Simulation summary

With r2SCAN, we obtain for Zn on the In site (Zn_In) (site 1 of 2) in Cu2HgIn2S5 (space group P1) (1 in 8) a cell parameter a of 3.933 Å, a b of 5.577 Å, a cell parameter along the c axis of 10.50 Å, an average distance from the dopant site to its 4 nearest neighbors of 2.355 Å and a ΔV_atom/V_atom of -1.515 %. With r2SCAN, we obtain for Y4N2Br5Cl (space group Cm) an average volume per atom of 25.7 Å3/atom. With PBEsol, we obtain for Ni3Ag3Sn2 (space group Pmm2) an average DOS within approximately ±0.4 eV of the Fermi level of 0.609 states/eV per atom. With HSE06+D3(BJ), we obtain for a nanosheet of CuBi (space group Pmma) (1 layer) (remark: doubtful: it includes the strain energy of another functional's geometry) an enthalpy of formation of 0.20 eV/atom. With r2SCAN, we obtain for YAuAl (space group Pnma) an average DOS within approximately ±0.4 eV of the Fermi level of 0.464 states/eV per atom. With DD-RSH-CAM, we obtain for a neutral B monovacancy (V_B) in SrZnB2O5 (space group C2) (27-atom cell) (remark: doubtful) a calculated max. energy gap near E_F of 5.598 eV. Calculations on Ge on the P site (Ge_P) in BaGaP2O8 (space group P-3) (1 in 6) with HSE06 yield a substitution energy E_sub of 6.72 eV. With BLYP, we obtain for SrCaY4O8 (space group F-43m) a direction-averaged hole mass m_h (harmonic mean) of 1.666 m_e. Calculations on a neutral Co vacancy in CoAgCu6 (space group P4/mmm) (32-atom cell) with BEEF-vdW yield an average DOS within approximately ±0.4 eV of the Fermi level of 0.589 states/eV per atom, a spin polarisation near the Fermi level of -46.85 %, a net magnetic moment of the simulation cell (spin only) of 3.022 Bohr magnetons and a highest spin magnetic moment among all atomic sites of 1.352 Bohr magnetons. Calculations on Hf on the Ag site (Hf_Ag) in phi-AgIn2 (1 in 8) with PET-OMat-S (machine-learned potential) yield a substitution energy E_sub of 0.10 eV. Calculations on a neutral Co-on-Mo antisite (Co_Mo) in TiVMoCo (space group F-43m) (32-atom cell, from the pure elements) with PET-OMat-S (machine-learned potential) yield a ΔE_f of -0.07 eV. Calculations on a Mg3RhCu2(10-10) slab (space group P-3m1) (3.8 Å film) with BEEF-vdW (remark: doubtful: it includes the strain energy of another functional's geometry) yield an E_surf of 1.17 J m-2. With r2SCAN, we obtain for a neutral Zr monovacancy (V_Zr) (4-fold site) in LaZr2NbO8 (space group C2) (24-atom cell) an average displacement of first-nearest-neighbor atoms away from the defect site of 0.559 Å and a maximum change in position of a host atom of 1.206 Å. With PET-OMAD-S (machine-learned potential), we obtain for Sb on the Ru site (Sb_Ru) in RuB2 (ruthenium diboride) (space group Pmmn) (1 in 8) a substitution energy E_sub of 5.98 eV. Calculations on an ordered Rb0.5K2.5As(11-20) slab (space group P3m1) (5.8 Å film) with HSE06 (remark: doubtful: it includes the strain energy of another functional's geometry) yield an E_surf of 0.16 J m-2. With HSE06, we obtain for a ThTlTe2Br(010) slab (space group P21/m) (6.7 Å film) an ionization potential (IP) of 5.69 eV. With WC, we obtain for an Y2RhSi2(010) slab (space group C2/m) (8.3 Å film) a work function φ of 3.32 eV. With SCAN+rVV10, we obtain for ZrPtGe (space group P63mc) an average DOS within approximately ±0.4 eV of the Fermi level of 0.246 states/eV per atom. With PBEsol, we obtain for a ZrCoSi(100) slab (space group P4/nmm) (5.6 Å film) an E_surf of 2.59 J m-2. With r2SCAN, we obtain for the (110) surface of Ti2MoPd (space group Fm-3m) (4.4 Å film) an average DOS within approximately ±0.2 eV of the Fermi level of 0.728 states/eV per atom. With HSE06, we obtain for a Zr2RuZn(110) slab (space group P4/mmm) (4.6 Å film) (remark: doubtful: it includes the strain energy of another functional's geometry) an E_surf of 1.82 J m-2. With r2SCAN, we obtain for the (10-11) surface of HfCu2 (space group P6/mmm) (6.7 Å film) a mean NN distance of 2.508 Å, a film thickness measured between the outermost atomic centers of 4.948 Å and a shortest interatomic distance of 2.409 Å. With PBEsol, we obtain for a MnFe6Ge6(10-11) slab (space group P6/mmm) (11.3 Å film) a magnetization M of 1.06 μB/atom. Calculations on the (11-20) surface of Sc2Te3 (scandium(III) telluride) (space group R-3) (7.0 Å film) with HSE06 yield an E_surf of 0.50 J m-2. With r2SCAN+rVV10, we obtain for In substituting for Sr in double perovskite Sr2AlTaO6 (space group Fm-3m) (12.5% In) a net magnetic moment of the simulation cell (spin only) of 1 Bohr magnetons and a highest spin magnetic moment among all atomic sites of 0.472 Bohr magnetons. With PET-MAD-S 1.6 (machine-learned potential), we obtain for YAgSSe (space group R-3m) (remark: without LO-TO splitting) a highest Γ-point phonon frequency of 295 cm⁻¹. Calculations on Mg2Cd3Zn3O8 (space group Pm) with HSE06 yield a calculated max. energy gap near E_F of 2.046 eV and a calculated HOMO-LUMO energy gap ΔE_HL of 2.046 eV. With PBEsol, we obtain for an In4GaPAs4(010) slab (space group Cm) (6.3 Å film) an E_surf of 0.62 J m-2. Calculations on Pt on the Fe site (Pt_Fe) (next to 4 Fe and 4 Si) in gupeiite (triiron silicide) (1 in 24) with r2SCAN (remark: doubtful) yield a substitution energy E_sub of -0.81 eV. Calculations on a neutral P interstitial (P_i) in InAl3P2As2 (space group Pm) (32-atom cell) with PBEsol (remark: doubtful) yield a calculated max. energy gap near E_F of 0.220 eV. Calculations on Cr3Mo3Ge2 (space group R32) with PBEsol yield an average DOS within approximately ±0.4 eV of the Fermi level of 0.685 states/eV per atom and an alloy formation enthalpy from the Pm-3n parent compounds Cr3Ge and Mo3Ge of 37.96 meV per atom. Calculations on Ta on the Ba site (Ta_Ba) in cubic barium disilicide (25% Ta) with r2SCAN yield a cell parameter a of 6.466 Å, an average distance from the dopant site to its 8 nearest neighbors of 2.767 Å and a ΔV_atom/V_atom of -12.19 %.